Crystal & Symmetry & Theory & ΔE$_{f}$ [eV atom⁻¹] \\
\hline
Zr4Ni3P8 & P-4m2 & DFT (PBE) & -1.0 \\